Computed values

We ran r2SCAN with HSE06 band edges on the Cr_Cu defect in CuAlGeS4 (space group I-4, #82) (remark: further charges may be stable) and found that its emission width at 300 K (electron capture at charge +1) is 0.29 eV. When the Fe_Zn defect in barium zinc oxide (BaZn2O3) (space group Immm, #71) is calculated with r2SCAN with HSE06 band edges, the emission width at 300 K (electron capture at charge +2) is 0.67 eV.